| formula | space group | functional | remark | result | measured |
|---|---|---|---|---|---|
| Hg<sub>2</sub>Pd<sub>3</sub>VS<sub>6</sub> | P-3m1, trigonal | r²SCAN | - | formation energy from the elements -0.52 eV atom⁻¹ | - |
| LiEu2MgH6 | P4/mmm | r²SCAN | - | volume per atom 11.2 Å³ per atom | - |
| NaBiSe<sub>2</sub> | R-3m, rhombohedral | r²SCAN+rVV10 | - | D<sub>calc</sub> 6.14 g/cc; ΔE vs. competing phases -77 meV per atom; crystal binding energy relative to isolated atoms 3.13 eV atom⁻¹ | NaBiSe2 (NaCl type, disordered cations, Fm-3m): density 6.4 g/cm³ (powder, pycnometer) |
| Rb<sub>2</sub>TeBr<sub>2</sub>F<sub>4</sub> | I4/mmm, tetragonal | r²SCAN+rVV10 | - | D<sub>calc</sub> 3.70 g/cc; ΔE vs. competing phases 74 meV per atom; crystal binding energy relative to isolated atoms 3.33 eV atom⁻¹ | - |
| RaFeF6 | C2/m | r²SCAN+U | the magnetic order is undecided | magnetic moment per atom 0.50 μ_B/atom | - |
| TlGeI<sub>3</sub> | R3m, rhombohedral | r²SCAN | - | volume per atom 44.3 Å³ per atom | - |
| Rb<sub>4</sub>YCr<sub>2</sub>F<sub>12</sub> | I4<sub>1</sub>md, tetragonal | r²SCAN+U | - | largest altermagnetic splitting between spin-up and spin-down bands 0.24 eV; average altermagnetic (AM) splitting of opposite-spin bands 0.092 eV; stabilization energy of the best altermagnetic state over the best non-altermagnetic state 5.4 meV per magnetic atom | - |
| PdReCl<sub>6</sub> | P2<sub>1</sub>/c, monoclinic | r²SCAN+rVV10 | - | volume per atom 23.5 Å³ per atom | - |